Simulation summary

Task: estimate the DFT (r2SCAN) result for a (11-2) slab of monoclinic Al3Y2Si2 in C2/m (top layer Si, then Y2Al3).
Answer: mean of the two principal surface stresses (tension positive) 0.8 N/m

Task: estimate the DFT (r2SCAN) result for the (111) surface of Mn3GeC in Pm-3m (ending in half a plane of C over Mn3Ge).
Answer: mean of the two principal surface stresses (tension positive) 1.5 N/m

Q: What does DFT (r2SCAN) give for the (110) surface of SrNiGe2 in Cmcm (ending in Sr over Ge)?
A: The mean of the two principal surface stresses (tension positive) is 1.2 N/m.

Q: What does r²SCAN+rVV10 give for a (010) slab of monoclinic InBi4S7 in Cm (top layer InBi4S7, then InBi4S7)?
A: The mean of the two principal surface stresses (tension positive) is 0.8 N/m.